Calculated properties

Crystal & Symmetry & System & Functional & Remark & Result \\
\hline
monoclinic hafnium dioxide & P2$_1$/c, monoclinic & complex of a nitrogen substitutional on oxygen and a niobium substitutional on hafnium (NO–NbHf), charge -1, spin 1/2, on the O site with 4 Hf at a mean 2.20 Å, about C1 symmetry, nucleus: O with 3 Hf at 2.13 to 2.25 Å and 1 Nb at 2.17 Å, 2.17 Å from the atom with the most spin & DD-PBE0 on HSE06 geometries & the sign means little, as η is near 1 & quadrupolar coupling constant χ of oxygen-17 -1.27 MHz \\
gas-phase abstraction Rh(MeCp)(chd) + Br → Rh(cyclo[CH2CHCHCHCHCH])(MeCp) + HBr & - & chd: 1,3-cyclohexadiene & r²SCAN-D4//ωB97X-D3(BJ) & the same calculation in ωB97M-V missed its lab check on activation energies; the saddle lies below the separated products & activation enthalpy ΔH‡ at 298 K for the doublet pathway from isolated reactants -58.5 kJ/mol \\
amorphous ternary oxide containing gallium and zinc in a mole ratio of 1 to 5 & - & Ga atom (bonded to 4 O; 3.78 Å from the defect) at an O vacancy with one H 2.3 Å away (charge -1; as H on metal; the missing O was bonded to 1 Ga and 3 Zn; the metals nearest to the vacant site are Zn at 1.3 Å, Ga at 1.5 Å, Zn at 2.0 Å, Zn at 2.4 Å and Zn at 3.5 Å) & LAK on r²SCAN geometries & such values missed their lab check; a learned potential made the glass; metals trap two of the electrons, and in HSE06 such forms are almost never as stable as charge +1; the sign means little, as η is near 1 & ⁷¹Ga quadrupole coupling constant (C_Q) -13.6 MHz \\
hexagonal Ti (titanium) & P6$_3$/mmc, hexagonal & dissolved Sb & PBEsol on r²SCAN geometries & the same calculation in r2SCAN missed its lab check on differences between solutes & equilibrium E$_a$ for diffusion via vacancies, from the ground-state site 2.66 eV \\
hexagonal Ru (elemental ruthenium) & P6$_3$/mmc, hexagonal & randomly placed W atoms on Ru sites, N$_{defects}$/N$_{sites}$ = 6.2/100, static ions, directional average & LDA + Kubo-Greenwood on PBEsol geometries & - & residual (zero-temperature) resistivity 9.3 μΩ·cm; concentration-normalised residual resistivity of the defects 1.5 μΩ cm per % of sites \\
the gas-phase dissociation Ti(NMe2)3(SMe) → Ti(NMe2)3 + SMe & - & - & r²SCAN-D4//ωB97X-D3(BJ) & not checked against measurements & bond dissociation energy at 0 K 3.46 eV \\
InAlP$_2$ (P-4m2) doped with zinc to 3.4×10²⁰ cm⁻³ (3.12% of the aluminum sites) & - & atomically ordered alloy, neutral dopants on a regular lattice, r2SCAN cell of the dopant-free crystal, SOC off & LAK on r²SCAN geometries & the same calculation in HSE06 missed its lab check & plasma effective mass of holes (undoped host, rigid bands, same carrier density) 0.636 m₀; bare plasma energy for the same number of holes in the rigid bands of the undoped host 0.859 eV \\
an adlayer of CN on Ir(100) & - & 1.19 nm² cell & rev-vdW-DF2 & - & Φ at 6.7 adsorbates per nm² 6.11 eV; Bader net charge per adsorbed species (mean) at 6.7/nm² -0.61 e; Φ at 7.6 adsorbates per nm² 6.89 eV; Bader net charge per adsorbed species (mean) at 7.6/nm² -0.54 e; Φ at 8.4 adsorbates per nm² 7.54 eV; Bader net charge per adsorbed species (mean) at 8.4/nm² -0.48 e \\
wurtzite zinc monoxide & - & complex of a sodium substitutional on zinc and a sodium substitutional on zinc (NaZn–NaZn), charge -1, spin 1/2, about Cs symmetry, nucleus: Zn with 4 O at 1.92 to 1.99 Å, 3.08 Å from the atom with the most spin & HSE06 & the isotropic part lacks core polarization & isotropic hyperfine coupling constant of ⁶⁷Zn -2.84 MHz; ⁶⁷Zn anisotropic hyperfine constant b (A∥ = a + 2b) -0.13 MHz \\
gaseous Re(OH)3 & - & name: trihydroxorhenium & binary-encounter-Bethe (BEB) theory on G0W0 levels//ωB97X-D3(BJ) & not checked against measurements & maximum total electron-impact ionization cross section 12.5 Å²; position of the maximum in the electron ionisation cross-section 80 eV \\
Ag in place of one Si atom 0.3 Å below the Si-terminated C49-TiSi2(021) surface & - & axes a < c < b & RPBE on rescaled rev-vdW-DF2 geometries & the same calculation in rev-vdW-DF2 missed its lab check on pure metals; the real surface would probably be partly covered by its own adatoms & Ag_Si defect formation energy with chemical potentials from solid Ag and solid Si 0.29 eV; energy of the impurity at this site relative to the same kind of site 5.1 Å deep (negative means more stable here) -1.07 eV \\
gaseous InCl3 & - & name: indium trichloride & binary-encounter-Bethe (BEB) theory on Hartree-Fock orbitals with an ωB97M-V threshold & this method missed its lab check & maximum total electron-impact ionization cross section 12.4 Å² \\
tetragonal IrO$_2$ (iridium(IV) oxide) & P4$_2$/mnm, tetragonal & dissolved Pd, chemical-potential range limited by precipitation of the pure elements or by vacancies forming spontaneously, without other compounds as competing phases & PBEsol on r²SCAN geometries & the same calculation in r2SCAN missed its lab check; this route is in doubt & equilibrium activation energy Q for diffusion via Ir vacancies in the Ir-rich limit, measured from its lowest-energy site 7.36 eV; Q (V_Ir mechanism, equilibrium, O-rich, from the most stable site) 4.71 eV \\
t-phase Hf$_{0.5}$Zr$_{0.5}$O$_2$ (space group P42/nmc) & - & epitaxially strained to the (011) plane of the polar phase at -1% biaxial strain, in its own lowest-energy orientation, single Hf$_{16}$Zr$_{16}$O$_{64}$ SQS & LDA & the same calculation in r2SCAN+rVV10 missed its lab check & energy above the polar Pca2_1 film 37.1 meV per formula unit \\
Al substituting for Si at the coincidence interface of tetragonal WSi2(110) with N-terminated TiN(111) & - & one solute atom per 0.71 nm², matched at 4:9 surface cells, rotated by 0.2°, TiN strained by 1.2% and 0.4% & PBEsol & the same calculation in r2SCAN missed its lab check; an idealized interface, with no sites tried inside the TiN; the fracture surfaces are metastable & solute-induced change in the work of separation per solute atom in the Rice-Wang model, solute on the WSi$_2$ side after fracture (negative = embrittling) 0.36 eV \\
pre-reactive complex for the protonolysis reaction Hf(CH$_3$O)$_2$Cl$_2$ + CH$_3$OH → Hf(CH$_3$O)$_3$Cl + HCl in the gas phase & - & singlet state & ωB97X-D3(BJ) & - & hafnium–chlorine distance for the bond that the reaction cleaves 2.42 Å; Mayer bond order (MBO) of the Hf–Cl bond cleaved during the reaction 0.88; hydrogen–oxygen distance for the bond that the reaction cleaves 0.97 Å; Mayer bond order (MBO) of the H–O bond cleaved during the reaction 0.93; Hf–O separation for the bond created by the reaction 2.32 Å; Hf-O Mayer bond order (bond formed by the reaction) 0.31 \\
a single Ta adatom on V(110) & - & - & PBEsol & - & shortest adatom–V bond length at the global-minimum site 2.36 Å; vertical adatom height in the most favourable adsorption site, referenced to the clean surface's outermost atom 1.70 Å; Bader charge at the most stable site -0.22 e; absolute Hirshfeld spin moment of the adatom at its most stable site 0.00 μ_B \\
zinc-blende gallium monoarsenide & F-43m, cubic & interstitial tungsten (W$_\text{i}$), charge +1, spin 1/2, about C3v symmetry, nucleus: W with 4 Ga at 2.57 to 2.74 Å and 6 As at 2.78 to 2.89 Å, part of the defect and with the most spin & PBEsol on HSE06 geometries & transition-metal guests' couplings missed their lab check; much of the isotropic part may be the PAW potential's error; the PAW potential made test molecules' isotropic parts too large; the orbital term is left out, and may be large; the isotropic part lacks core polarization & isotropic component of the ¹⁸³W hyperfine interaction -28.9 MHz \\
AlN(0001) surface precovered with 3/4 ML OH and 1/4 ML H$_2$O atop Al, with 4.0 HF per nm² then adsorbed & - & cell area 1.00 nm² & r²SCAN+rVV10 & a rebuilt layer, which a real surface needn't reach; from a provisional projection; the polar slab has an unscreened field; the starting surface has a lower form & mean ICOHP in the starting surface of the nitrogen–aluminum back bonds that remain intact, surface N subsequently bonded to 1 added H -5.71 eV; mean ICOHP of remaining nitrogen–aluminum back bonds after the modification at surface N attached to 1 added H -5.58 eV \\
4H-carborundum & - & complex of a boron substitutional on carbon and a magnesium substitutional on silicon (BC–MgSi), Si on h and C on k, m = 2 μB at charge +1, m = 1 μB at charge 0, q = +1 in a metastable configuration & r²SCAN & one charge is never the lowest (negative U); such barriers missed their lab check, and real ones can be far lower & height of the crossing point above the initial-state minimum in the configuration coordinate diagram, hole capture at q = 0 0.04 eV; Marcus barrier for hole capture in charge state 0 0.04 eV \\
amorphous ternary oxide containing indium and zinc in a mole ratio of 1 to 3 & - & In atom (bonded to 5 O at 2.09 to 2.28 Å), undefected host, quenched structure no. 5 & r²SCAN & such values missed their lab check, which had only other elements; a learned potential made the glass & ¹¹⁵In quadrupolar coupling constant C_Q 168 MHz; quadrupolar asymmetry 0.54 \\
amorphous Al2O3 on amorphous InGaZn4O7 & - & Ga atom (bonded to 4 O at 1.83 to 1.90 Å; 3.0 Å from the defect's centre; 3.5 Å into the amorphous InGaZn4O7 from the interface) at an O vacancy (charge +2; 1.0 Å into the amorphous InGaZn4O7 from the interface) in a stack & HSE06 & one small model of the interface; includes a wider rearrangement of the stack & q_Ga (IAO, ground state) 0.97 e \\
low-density amorphous InGaZnO$_4$ (4.75 g/cm³) & - & H atom (of a hydroxyl; nearest O at 0.976 and 3.00 Å; its O has Zn at 1.98 Å (which has 4 O), Zn at 2.10 Å (3 O), In at 2.44 Å (5 O); H at 1.71 Å) at two interstitial H from a split H2 (charge 0; as one H on metal and a hydroxyl; the metals nearest to either H are In at 1.7 Å, Zn at 2.4 Å, Zn at 2.4 Å, In at 2.8 Å and Zn at 3.4 Å) & HSE06 on r²SCAN geometries & such values missed their lab check, which had only other elements; a learned potential made the glass; the structure isn't a minimum in HSE06 & ²H quadrupolar coupling constant (C_Q) 0.271 MHz; quadrupolar asymmetry 0.04 \\
hydrogenated amorphous silicon-carbon alloy (a-SiC:H) with 42 at.% H (model composition Si$_{40}$C$_{44}$H$_{60}$) & - & reaction Si-C + HBr → Si-Br + H-C of one molecule with one Si-C bond, at one 1.9 Å bond chosen for a low-lying TS, where the attacked Si has 4 C neighbors and the leaving C has 4 Si, at 84°, 104° and 136° to the bond & r²SCAN on r²SCAN+rVV10 geometries & the same calculation in r2SCAN+rVV10 missed its lab check on reaction energies; the glass is a bond-switching model & E(product) − E(empty glass) − E(free molecule) 0.62 eV \\
Mn_Si at the coincidence interface of tetragonal WSi$_2$(110) with 3C-SiC(111) terminated by Si & - & one solute atom per 0.71 nm², with SiC strained -1.7% and -2.5% to fit a 4:9 surface-cell match at 0.2° rotation & r²SCAN & not checked against measurements; an idealized interface, with no sites tried inside the SiC & lowest segregation energy, referenced to a substitutional site in bulk WSi$_2$ (negative values favour segregation) -0.93 eV \\
Ta4N5 & I4/m & O migration by the interstitial mechanism, in the fastest direction, along [001], under 1 bar of O2, as if the solution stayed dilute and no compound formed & r²SCAN+rVV10 + harmonic transition-state theory on rescaled r²SCAN geometries and vibrations & not checked against measurements & base-10 logarithm of the permeability in atoms per meter per second at 100 °C -17.9; base-10 logarithm of the permeability in atoms per meter per second at 400 °C -2.1; base-10 logarithm of the permeability in atoms per meter per second at 800 °C 5.3 \\
free-standing (001) slab of polar orthorhombic (Pca21) ZrO$_2$ with 2 cation layers & - & polar along c, each face carrying 2 H$_2$O per 27 Å² surface cell & one-shot HSE06 on r²SCAN+rVV10 orbitals and geometries & not checked against measurements; includes the effect of the field from its faces' net charge; it may have no barrier to the lower form; only metastable & surface excess energy per unit area relative to the parent crystal and gaseous H$_2$O at 0 K, averaged over both sides 0.029 J/m2; E$_{form}$ from bulk monoclinic P21/c and free molecular H$_2$O at 0 K 86.2 meV per cation \\
NiCp(NO) adsorbed on Si-terminated NiSi2(111) precovered with 7.8 Cl per nm² & - & A = 1.15 nm² & optB88-vdW//rev-vdW-DF2 & the same calculation in rev-vdW-DF2 missed its lab check on clean surfaces; an adsorbed state may be short-lived; it binds differently on the clean surface & adsorption energy penalty vs. the clean surface (positive = weaker binding) 1.26 eV \\
zinc blende AlN with Be on 16.7% of the cation sites and Ge on 16.7% of the cation sites & - & stress-free, one quasi-random Al32Be8Ge8N48 cell & r²SCAN+rVV10 & - & effective coordination number of aluminum 4.0; average bond length l$_{av}$ of Al 1.880 Å; effective coordination number of germanium 4.0; average bond length l$_{av}$ of Ge 1.866 Å; effective coordination number of beryllium 3.9; average bond length l$_{av}$ of Be 1.807 Å \\
amorphous ternary oxide containing indium and gallium in a mole ratio of 2 to 1 & - & O atom (bonded to 2 In and 2 Ga; 3.50 Å from the defect) at interstitial H (charge -1; as a hydroxyl; nearest metals Ga at 2.5 Å, In at 2.7 Å, In at 2.8 Å, In at 3.0 Å and In at 3.1 Å) & HSE06 on r²SCAN geometries & such values missed their lab check; a learned potential made the glass; it may ionize in a larger cell; metals trap two of the electrons, and in HSE06 such forms are almost never as stable as charge +1; includes a lasting rearrangement of the glass & ¹⁷O C_Q -2.16 MHz \\
interface model of monoclinic HfO$_2$(001) on a-SiO$_2$ & - & O atom (bonded to 2 Si at 1.75 Å and 1 Hf at 2.19 Å; 4.4 Å from the defect's centre; 0.3 Å into the amorphous SiO2 from the interface) at an O vacancy (charge +2; 1.9 Å into the amorphous SiO2 from the interface) in a stack & PBEsol ΔSCF on HSE06 geometries & atoms' shifts narrowly missed their lab check; one small model of the interface; includes a wider rearrangement of the stack; includes this model's interface dipole & shift in the oxygen 1s binding energy from its average in the interior of the monoclinic HfO$_2$ in the structure without the defect 2.92 eV; initial-state O 1s binding-energy shift with respect to the mean peak position inside the monoclinic HfO$_2$ without the defect 2.10 eV; O 1s final-state shift relative to the mean line of the defect-free monoclinic HfO$_2$ interior 0.82 eV \\
one Mg atom on free-standing pristine monolayer InSe & - & - & r²SCAN+rVV10 & not checked against measurements; may not be converged; a lower state that displaces an atom of the sheet isn't counted & penetration barrier through the sheet from the most stable site 1.17 eV \\